Calculated properties

Q: What does r2SCAN give for orthorhombic CaInIrSn (space group Amm2)?
A: The mean Bader charge (Ca) is 1.40 e, the mean Bader charge (Ir) is -1.61 e, the mean Bader charge (In) is 0.16 e and the mean Bader charge (Sn) is 0.05 e.

Task: estimate the r2SCAN result for orthorhombic AgAlCsF₆ (space group Pnma).
Answer: mean Bader charge (Cs) 0.95 e, mean Bader charge (Ag) 1.31 e, mean Bader charge (Al) 2.64 e and mean Bader charge (F) -0.82 e

Q: What does r2SCAN give for monoclinic Ba₂CrNpS₆ (space group C2/m)?
A: The mean Bader charge (Ba) is 1.53 e, the mean Bader charge (Cr) is 1.44 e, the mean Bader charge (Np) is 1.99 e and the mean Bader charge (S) is -1.08 e.

Q: What does r²SCAN+rVV10 give for Cs2NaCuCl6 (space group Fm-3m)?
A: The mean Bader charge (Cs) is 0.87 e, the mean Bader charge (Na) is 0.88 e, the mean Bader charge (Cu) is 1.18 e and the mean Bader charge (Cl) is -0.63 e.

Task: estimate the r2SCAN result for orthorhombic FeLa₆ (space group Pnma).
Answer: mean Bader charge (La) 0.28 e and mean Bader charge (Fe) -1.68 e

Task: estimate the r2SCAN result for monoclinic BaO₃Te (space group P2₁/c).
Answer: mean Bader charge (Ba) 1.65 e, mean Bader charge (Te) 2.23 e and mean Bader charge (O) -1.29 e

Task: estimate the r²SCAN+rVV10 result for monoclinic CsTe₃ThTl (space group P2₁/m).
Answer: mean Bader charge (Cs) 0.79 e, mean Bader charge (Tl) 0.22 e, mean Bader charge (Th) 2.03 e and mean Bader charge (Te) -1.01 e

Task: estimate the r²SCAN+rVV10 result for orthorhombic BaNp₂S₄ (space group Cmcm).
Answer: mean Bader charge (Ba) 1.48 e, mean Bader charge (Np) 1.87 e and mean Bader charge (S) -1.31 e

Q: What does r2SCAN give for tetragonal Al₅IrY (space group P4/mmm)?
A: The mean Bader charge (Y) is 1.34 e, the mean Bader charge (Ir) is -5.18 e and the mean Bader charge (Al) is 0.77 e.

Q: What does r2SCAN give for YPt4Ga2 (space group P42/mnm)?
A: The mean Bader charge (Y) is 1.87 e, the mean Bader charge (Pt) is -0.77 e and the mean Bader charge (Ga) is 0.60 e.

Q: What does r2SCAN give for TiTaMoRh (space group F-43m)?
A: The mean Bader charge (Ti) is 1.37 e, the mean Bader charge (Ta) is 0.90 e, the mean Bader charge (Mo) is -0.68 e and the mean Bader charge (Rh) is -1.59 e.

Q: What does r2SCAN give for hexagonal CuNb₄S₈ (space group P6₃/mmc)?
A: The mean Bader charge (Cu) is 0.69 e, the mean Bader charge (Nb) is 1.66 e and the mean Bader charge (S) is -0.91 e.